First-principles data

Crystal	Symmetry	Case	expt.	Method	Remark	Result
Y2Ir2Si	C2/c, no. 15	-	-	r2SCAN meta-GGA	-	net spin moment 0.00 μB/atom
cation-ordered wurtzite Zn3WN4	-	-	-	r2SCAN meta-GGA	-	Wulff-averaged surface energy 1.17 J/m2; E_f of a 5 nm nanoparticle -0.295 eV/atom
KCaPt6B2(0001) slab	P6/mmm, no. 191	-	-	r2SCAN+rVV10	-	surface energy γ 1.45 J/m2
In7AlAs8	F-43m, no. 216	-	-	HSE06+D3	-	calculated Eg 0.87 eV
Cu2ZnSiTe4	I-4	-	-	r2SCAN+rVV10	-	ΔEf -0.21 eV/atom
Ca2V3O8	C2/m, no. 12	-	-	r2SCAN+U	-	free energy of adsorption ΔG_ads of OH -0.12 eV; O₂ evolution overvoltage 1.69 V; ΔG_O* − ΔG_OH* 0.61 eV
alpha-divanadium carbide	-	-	V2C (phase not stated): formation enthalpy = -147.28 kJ/mol, or -0.50881 eV/atom (298 K)	r2SCAN meta-GGA	-	ΔEf -0.56 eV/atom
Bi16O16(CO3)(SO3)7	P1, no. 1	-	-	HSE06 hybrid DFT	-	net spin moment 0.00 μB/atom
BaLu2O4	Cmcm	-	-	r2SCAN meta-GGA	-	net spin moment 0.00 μB/atom
Cu5Au6	Immm	(011) surface	-	r2SCAN meta-GGA	-	vacuum work function 4.78 eV
FeIn11Mo12O48	Cmmm, no. 65	-	-	r2SCAN+U	the magnetic order is undecided	maximum local magnetic moment 4.03 μ_B; magnetisation μ0M 0.09 T; energetic preference for ferromagnetism over the lowest-lying alternative ordering -8 meV per magnetic atom
PrMg6Si2(001) slab	P4/mmm, no. 123	-	-	r2SCAN meta-GGA	-	NH3 adsorption energy ΔE_ads in the molecular state from r2SCAN -0.68 eV